According to PBE, orthorhombic TmCr2Rh2 in Fddd, orthorhombic has a unit cell dimension a of 4.963 Å, a unit cell dimension b of 10.27 Å and a unit-cell edge length c of 13.99 Å. At the PBE level, Co4GeSi3 in P21 (at 5 GPa) shows a unit cell dimension a of 6.271 Å, a unit cell dimension b of 4.448 Å, a unit-cell edge length c of 6.307 Å, a crystallographic density Dx of 7.411 g/cm^3, an average distance from each atom to its closest neighbor of 2.318 Å and a d_min(Co–first shell) of 2.299 Å.